DFT results

| Formula | Case | Theory | Work function [eV] |
|---|---|---|---|
| Zr2TiPdTe8 | neutral Ti-on-Zr antisite (site 1 of 2) in a sheet, 36-atom cell | r2SCAN | 4.85 |